HSE06 gives CsBrF (#139) a theoretical least direct gap of 3.93 eV. PBEsol predicts that Ir2NiZr (#123) has a resistivity at 300 K of 12.3 μΩ cm.